formula & space group & system & theory & remark & result \\
\hline
CTaV2 & Cmcm, orthorhombic & - & r2SCAN+rVV10 & - & calculated bandgap energy 0.00 eV \\
Pd2S3 & Pmmn, orthorhombic & - & vdW-DF-cx & - & density 4.89 g/cm^3; E_compound − E_competing phases 69 meV/atom \\
Cu7Be & Fm-3m & (110) surface & r2SCAN meta-GGA & - & surface energy σ 1.82 J/m² \\
CuHgTe2 & I-42d, tetragonal & (103)-oriented surface & r2SCAN meta-GGA & on (103), next to Te & Ea(H2(g) dissociative adsorption, r2SCAN) 1.036 eV; H2 dissociation TS energy (r2SCAN) 1.04 eV \\
AlCTa2 & P6_3/mmc, hexagonal & neutral Al vacancy defect & DFT-LDA & - & change in net magnetic moment per vacancy 0.00 Bohr magnetons \\
CuPbSe3Tb & Pnma, orthorhombic & (001)-oriented surface & r2SCAN+rVV10 & 4f levels left out & electron affinity at the semilocal level 2.87 eV; ionization potential (semilocal DFT) 4.37 eV \\
Be15ZnSi16As32 & I-4 & - & r2SCANh & - & cell volume per atom 19.0 A^3/atom \\
CMg2Sc6 & Fm-3m, cubic & - & r2SCAN meta-GGA & - & density 2.78 g/cm^3; E_compound − E_competing phases 0 meV/atom; cohesive energy (E_coh) 4.14 eV atom⁻¹; N(EF) 0.88 per eV per atom \\
Cr2CuNiO8 & C2/m, monoclinic & - & r2SCAN+U+rVV10 & - & calculated smallest direct gap 0.59 eV \\
Li4Tb3Sn4 & Immm & - & r2SCAN meta-GGA & - & cell volume per atom 22.3 A^3/atom \\
NTh3Y & Pm-3m, cubic & (110)-oriented surface & r2SCAN meta-GGA & - & surface energy σ 1.25 J/m² \\
CePd3Se4 & Pm-3n, cubic & - & r2SCAN+rVV10 & - & density 7.47 g/cm^3; E_compound − E_competing phases -12 meV/atom; cohesive energy (E_coh) 4.51 eV atom⁻¹; N(EF) 0.46 per eV per atom \\